Calculated properties

wurtzite BeTe (P63mc), -1.5% biaxial strain in the (0001) plane by RPBE → energy relative to the unstrained cell 4.967 meV/atom, mean in-plane stress, positive in tension -2.128 GPa